Within r2SCAN+rVV10, substitutional defect Ge_Ga in an unsupported GaSe sheet one monolayer thick (remark: not checked against measurements) is found to have a formation energy when neutral (from diamond-structure Ge and solid Ga) of 1.99 eV.
Within r2SCAN+rVV10, substitutional W on the Mo site next to Se vacancy in freestanding 2H-MoSe2 monolayer (remark: not checked against measurements) is found to have a formation energy when neutral (from bcc W, bcc Mo and solid Se) of 3.27 eV.
Within r2SCAN+rVV10, free-standing hexagonal BN monolayer with one B atom replaced by W (remark: depends on the cell's size; not checked against measurements) is found to have a formation energy of the uncharged defect relative to body-centred cubic tungsten and alpha-boron of 7.91 eV.
Te on S's site in free-standing monolayer 2H-MoS2 was studied in rev-vdW-DF2 (remark: not checked against measurements), where its E_f (q = 0) vs. solid Te and α-S equals 1.12 eV.
substitutional defect Hf_Ti in an unsupported TiS3 sheet one monolayer thick was studied in r2SCAN+rVV10 (remark: not checked against measurements), where its formation energy when neutral (from hcp Hf and hcp Ti) equals -0.80 eV.
Ni_Pd in free-standing monolayer penta-PdSe2 was studied in r2SCAN+rVV10 (remark: a lower bound, as the guest's own compounds aren't counted; not checked against measurements), where its defect formation energy in the neutral charge state, Se-rich limit, bulk fcc Ni as the Ni reservoir equals -0.23 eV and its defect formation energy in the neutral charge state, Pd-rich limit, bulk fcc Ni as the Ni reservoir equals 0.28 eV.
Mo_W–H_ad defect pair in a free-standing trigonal-prismatic (2H) WS2 monolayer was studied in r2SCAN+rVV10 (remark: a lower bound, as the guest's own compounds aren't counted; not checked against measurements), where its E_f(X⁰) under W-rich conditions (μ_Mo from bulk bcc Mo, μ_H from gas-phase H2) equals 1.41 eV and its E_f(X⁰) under S-rich conditions (μ_Mo from bulk bcc Mo, μ_H from gas-phase H2) equals -1.13 eV.
Na substituting for W in free-standing monolayer 2H-WSe2 was studied in r2SCAN+rVV10 (remark: a lower bound, as the guest's own compounds aren't counted; not checked against measurements), where its formation energy of the neutral defect, W-rich, relative to body-centred cubic Na equals 3.83 eV and its formation energy of the neutral defect, Se-rich, relative to body-centred cubic Na equals 2.21 eV.
Within HSE06, an adatom of Li on free-standing monolayer 1T-PtSe2 (remark: a hybrid suits the metal reservoir poorly; not checked against measurements) is found to have a neutral defect formation energy referenced to bcc Li of -0.44 eV.
Within HSE06, an S atom at an interstitial site inside a suspended 1T-HfS2 monolayer (remark: the same atoms are lower as another defect; depends on the cell's size; not checked against measurements) is found to have a formation enthalpy of the neutral defect relative to α-S of 3.71 eV, an E^f(q = 0) at the Hf-rich limit of 6.37 eV and an E^f(q = 0) at the S-rich limit of 3.71 eV.
I substituting for Te in free-standing monolayer 2H-MoTe2 was studied in r2SCAN+rVV10 (remark: not checked against measurements), where its neutral formation energy referenced to solid I and solid Te equals 1.17 eV.
Within rev-vdW-DF2, a vacancy of S in free-standing monolayer PdS2 (pentagonal) (remark: not checked against measurements) is found to have a formation enthalpy of the neutral defect relative to α-S of 2.03 eV, an E^f(q = 0) at the S-rich limit of 2.03 eV and an E^f(q = 0) at the Pd-rich limit of 1.74 eV.
the Ti adatom on freestanding monolayer β-antimonene was studied in r2SCAN+rVV10 (remark: not checked against measurements), where its ΔHf for q = 0 with hcp Ti as the reservoir equals 1.59 eV.
Within rev-vdW-DF2, interstitial Si inside the layer of free-standing monolayer MoSi2N4 (remark: the same atoms are lower as another defect; not checked against measurements) is found to have a formation energy when neutral (from diamond-structure Si) of 7.48 eV.
chlorine occupying one zirconium site in a single layer of β-ZrNCl in vacuum was studied in HSE06 (remark: the same atoms are lower as another defect; not checked against measurements), where its formation energy when neutral (from Cl2 gas and hcp Zr) equals 11.43 eV.
Pt vacancy (V_Pt) in an unsupported 1T-PtS2 monolayer was studied in r2SCAN+rVV10 (remark: not checked against measurements), where its E_f(q = 0), μ_Pt = μ(fcc Pt) equals 4.16 eV, its E^f(q = 0) at the Pt-rich limit equals 4.16 eV and its E^f(q = 0) at the S-rich limit equals 3.06 eV.
Bi adatom on freestanding monolayer 1T-ZrS2 was studied in HSE06 (remark: not checked against measurements), where its energy of formation when neutral, from solid bismuth equals 1.87 eV.
Zn on Ge's site in free-standing monolayer GeS (puckered) was studied in r2SCAN+rVV10 (remark: not checked against measurements), where its formation energy when neutral (from hcp Zn and diamond-structure Ge) equals -0.64 eV.
Cl on O's site in free-standing monolayer BiOCl was studied in rev-vdW-DF2 (remark: the same atoms are lower as another defect; not checked against measurements), where its formation energy when neutral (from Cl2 gas and O2 gas) equals 3.76 eV.
Within rev-vdW-DF2, selenium atom replacing zirconium in a free-standing 1T-ZrSe2 monolayer (remark: depends on the cell's size; not checked against measurements) is found to have a formation energy when neutral (from solid Se and hcp Zr) of 4.77 eV, an E^f(q = 0) at the Zr-rich limit of 6.72 eV and an E^f(q = 0) at the Se-rich limit of 0.88 eV.
Within HSE06, a vacancy of Se in free-standing monolayer MoSSe (Janus 2H) (remark: not checked against measurements) is found to have an energy of formation when neutral, from solid selenium of 2.55 eV.
O2 at the S site of a free-standing CdI2-type (1T) SnS2 monolayer was studied in rev-vdW-DF2 (remark: not checked against measurements), where its neutral formation energy from O2 gas and α-S equals -2.52 eV.
Within rev-vdW-DF2, a vacancy of S beside a vacancy of S in the same plane in free-standing monolayer GaS (remark: not checked against measurements) is found to have a formation enthalpy of the neutral defect relative to α-S of 5.20 eV, an E^f(q = 0) at the Ga-rich limit of 2.64 eV and an E^f(q = 0) at the S-rich limit of 5.20 eV.
Cl_ad on free-standing ML phosphorene was studied in rev-vdW-DF2 (remark: not checked against measurements), where its neutral-state formation energy with gaseous Cl2 as the reference phase equals -0.39 eV.
Within r2SCAN+rVV10, substitutional defect Ge_Sn in an unsupported SnO sheet one monolayer thick (remark: a lower bound, as the guest's own compounds aren't counted; not checked against measurements) is found to have an E^f(q = 0) at the Sn-rich limit, Ge chemical potential set by bulk Ge in the diamond structure of 0.54 eV and an E^f(q = 0) at the O-rich limit, Ge chemical potential set by bulk Ge in the diamond structure of -2.09 eV.
Within r2SCAN+rVV10, F on Se's site in free-standing monolayer 1T-HfSe2 (remark: depends on the cell's size; a lower bound, as the guest's own compounds aren't counted; not checked against measurements) is found to have an E^f(q = 0) at the Hf-rich limit, F chemical potential set by gaseous F2 of -4.46 eV and an E^f(q = 0) at the Se-rich limit, F chemical potential set by gaseous F2 of -2.25 eV.
Within r2SCAN+rVV10, Si-site vacancy in a freestanding two-dimensional WSi2N4 monolayer (remark: depends on the cell's size; not checked against measurements) is found to have a formation energy when neutral (from diamond-structure Si) of 9.39 eV.